With r2SCAN0, we obtain for SrLu2S2H4 [I4/mmm] (+1% uniaxial strain along [100], other dimensions held) a calculated smallest direct gap of 3.648 eV.